DFT results

interstitial H near the a-ZrO$_2$/a-Al$_2$O$_3$ interface, 0.3 Å into the amorphous Al2O3 from interface 2, bonded to 1 O at charge +1, bonded to 2 Zr at charge -1, Fermi level at the VBM of amorphous ZrO2, against H2 molecules | r2SCAN meta-GGA (remark: one site in one model; not checked against measurements) | formation energy (charge +1) -2.11 eV | formation energy (charge -1) 3.42 eV
Ir(C2H4)2Cp adsorbed on Ir(111) precovered with 5.6 NH per nm², 1.61 nm² cell | RPBE//rev-vdW-DF2 (remark: the same calculation in rev-vdW-DF2 missed its lab check on clean surfaces; the search may have missed a lower arrangement of the layer) | formation energy (against Ir(C2H4)2Cp(g)) 0.14 eV
SiH$_2$I on the Si-terminated tetragonal WSi$_2$(112) surface at an initial O coverage of 12.9 atoms/nm², 1.24 nm² cell | RPBE//rev-vdW-DF2 (remark: the same calculation in rev-vdW-DF2 missed its lab check on clean surfaces; the surface itself rearranges; may include a further rebuilding of the surface) | formation energy (against SiH4(g), HI(g) and H2(g)) -0.26 eV
substitutional W on an Ga site near the amorphous Al$_2$O$_3$/amorphous InGaZnO$_4$ interface, 0.6 Å into the amorphous InGaZnO4 from interface 2, at a site bonded to 5 O, Fermi level at the VBM of amorphous InGaZnO4, against bcc W and α-Ga | r2SCAN meta-GGA (remark: one site in one model; an unsure charge correction; not checked against measurements) | formation energy (charge +2) -3.36 eV
Rh(CH2CHCHCH2)Cp adsorbed on Rh(211) precovered with 1.7 (Cp) per nm², 1.78 nm² cell | RPBE//rev-vdW-DF2 (remark: the same calculation in rev-vdW-DF2 missed its lab check on clean surfaces; the search may have missed a lower arrangement of the layer) | formation energy (against Rh(CH2CHCHCH2)Cp(g)) 0.51 eV | change in adsorption energy from the clean surface (positive if weaker) 1.76 eV
C vacancy near the interface of nitrided SiO$_2$ on the polar faces of 4H-SiC, 0.8 Å into the 4H-SiC from interface 2, the C face, (000-1), of 4H-SiC against nitrided SiO2, at a site bonded to 1 O + 3 Si, Fermi level at the VBM of 4H-SiC, against graphite | HSE06 hybrid DFT (remark: one site in one model; the defect moves or rebonds away from this site; not checked against measurements) | formation energy (charge +2) -1.18 eV
oxygen vacancy in amorphous In–Ga–Sn–O (In:Ga:Sn = 4:1:1), mean over 3 sites with 3 In + 1 Ga around the O site, Fermi level at the conduction band minimum, against ½O2 | HSE06 hybrid DFT (remark: a learned potential made the glass; not checked against measurements; some of its traps are shallow in r2SCAN, and may ionise in a larger cell) | formation energy (charge 0) 3.84 eV
HCOO on acac-precovered Ru(10-15) (1.8 acac/nm²), 1.69 nm² cell, acac: acetylacetonate | r2SCAN+rVV10//rev-vdW-DF2 (remark: the same calculation in rev-vdW-DF2 missed its lab check on clean surfaces) | formation energy (against H2O(g), CH4(g) and H2(g)) -0.09 eV
adsorbed COOH on the Al/Cu-terminated (001) facet of the η2 phase of CuAl (lattice parameters a > c > b) | optB88-vdW//rev-vdW-DF2 (remark: the same calculation in rev-vdW-DF2 missed its lab check) | formation energy (against H2O(g), CH4(g) and H2(g)) 0.55 eV
single H₂O (molecular or dissociated into 2 OH) in a-GaZnO (Ga:Zn = 1:2), at a site beside a void where it rests at charge 0 as two hydroxyls, with O bonded to Ga at 1.92 Å, Zn at 2.00 Å, Zn at 2.19 Å, and O bonded to Ga at 1.86 Å, Zn at 1.95 Å, Fermi level at the conduction band minimum, against water vapour | r2SCAN meta-GGA (remark: a learned potential made the glass; not checked against measurements, and a related check on crystals missed; without dispersion; one site in one model) | formation energy (charge 0) -1.33 eV
Al(N(CH$_3$)$_2$)3I adsorbed on the aluminum-terminated (110) face of D0₂₃-type ZrAl$_3$ | rev-vdW-DF2 (remark: this method missed its lab check) | formation energy (against Al(s), CH4(g), NH3(g), HI(g) and H2(g)) 0.80 eV
interstitial Zn near the a-HfO$_2$/a-InGaZn$_4$O$_7$ interface, 5.9 Å into the amorphous HfO2 from interface 1, bonded to 5 O at charge +2, Fermi level at the VBM of amorphous InGaZn4O7, against hcp Zn | r2SCAN meta-GGA (remark: one site in one model; includes a wider rearrangement of the stack; not converged with the cell's size; not checked against measurements) | formation energy (charge +2) -3.25 eV
interstitial O near the interface of Al2SiO5 on GaN(0001), 5.4 Å into the GaN from interface 2, the N face, (000-1), of GaN against Al2SiO5, bonded to 4 Ga at charge +2, bonded to 3 Ga at charge -2, Fermi level at the VBM of GaN, against O2 molecules | HISS (remark: one site in one model; not checked against measurements) | formation energy (charge 0) 1.72 eV | formation energy (charge -1) 5.88 eV | formation energy (charge -2) 8.42 eV
Al$_3$Nb (I4/mmm, tetragonal), neutral Al vacancy (V$_{\mathrm{Al}}$), rich limits set by the pure elements or spontaneous vacancies, ignoring other compounds | RPBE on r2SCAN geometries (remark: not checked against measurements) | formation energy (Nb-rich) 1.50 eV | formation energy (Al-rich) 2.06 eV
SiH$_3$(ads) on (Ni,Si)-terminated NiSi(111) with Cl preadsorbed at 6.9 nm⁻², 1.16 nm² cell | rev-vdW-DF2 (remark: this method missed its lab check on clean surfaces) | formation energy (against SiH4(g) and H2(g)) -0.46 eV | change in adsorption energy from the clean surface (positive if weaker) 0.41 eV
AlHCl adsorbed on the Al/Ru-terminated RuAl(110) surface | optB88-vdW//rev-vdW-DF2 (remark: the same calculation in rev-vdW-DF2 missed its lab check) | formation energy (against Al(s) and HCl(g)) -3.42 eV
RhCl2 adsorbed on the mixed aluminum/rhodium-terminated (110) face of RhAl already covered with 7.9 CH species per square nanometer, 1.01 nm² surface supercell | optB88-vdW//rev-vdW-DF2 (remark: the same calculation in rev-vdW-DF2 missed its lab check on clean surfaces; the surface itself rearranges; the search may have missed a lower arrangement of the layer) | formation energy (against Rh(s), HCl(g) and H2(g)) -3.08 eV | change in adsorption energy from the clean surface (positive if weaker) -1.30 eV
H interstitial in amorphous In-Al-Zn-O (In:Al:Zn = 3:1:2), mean over sites, Fermi level at the conduction band minimum, against ½H2 | HISS (remark: a learned potential made the glass; not checked against measurements; some of its traps are shallow in r2SCAN, and may ionise in a larger cell) | formation energy (charge -1) 0.25 eV
N vacancy near the interface of Si$_3$N$_4$ deposited on the polar faces of Al$_{0.25}$Ga$_{0.75}$N, 5.5 Å into the amorphous Si3N4 from interface 1, the metal face, (0001), of Al0.25Ga0.75N against Si3N4, at a site bonded to 3 Si, Fermi level at the VBM of Al0.25Ga0.75N, against N2 molecules | r2SCAN meta-GGA (remark: one site in one model; the defect moves or rebonds away from this site; not checked against measurements) | formation energy (charge +1) 0.24 eV | formation energy (charge 0) 2.79 eV | formation energy (charge -1) 4.21 eV
fluorine-on-oxygen substitutional defect in amorphous indium-gallium-zinc oxide (In:Ga:Zn molar ratio of 1:1:2), at an O site originally bonded to Zn at 1.93 Å, Zn at 2.01 Å, In at 2.08 Å, Zn at 2.11 Å, Fermi level at the conduction band minimum, against ½F2 and ½O2 | HSE06 hybrid DFT (remark: a learned potential made the glass; not checked against measurements; one site in one model; includes a lasting rearrangement of the glass) | formation energy (charge +1) -0.98 eV
amorphous indium zinc oxide (1:5 In:Zn) with one O replaced by Cl, mean over sites, Fermi level at the conduction band minimum, against ½Cl2 and ½O2 | DD-PBE0 (remark: a learned potential made the glass; not checked against measurements; some sites trap no further electrons) | formation energy (charge +1) 1.39 eV
substitutional In on an Al site near the amorphous Al$_2$O$_3$/amorphous InGaZn$_4$O$_7$ interface, 5.1 Å into the amorphous Al2O3 from interface 2, at a site bonded to 5 O, Fermi level at the VBM of amorphous InGaZn4O7, against tetragonal In and fcc Al | r2SCAN meta-GGA (remark: one site in one model; not checked against measurements) | formation energy (charge 0) 4.03 eV
Ni(dmap) adsorbed on Al-terminated Ni2Al3(10-11), dmap: 1-dimethylamino-2-propoxide | RPBE//rev-vdW-DF2 (remark: the same calculation in rev-vdW-DF2 missed its lab check) | formation energy (against Ni(s), CH4(g), H2O(g), NH3(g) and H2(g)) 3.78 eV
SiI$_2$CH$_3$–ScSi(010) adsorption system (scandium/silicon surface termination, Miller indices in the c < a < b setting) | RPBE//rev-vdW-DF2 (remark: the same calculation in rev-vdW-DF2 missed its lab check; some starts fell apart, so it may be short-lived) | formation energy (against CH4(g), SiH4(g), HI(g) and H2(g)) -2.40 eV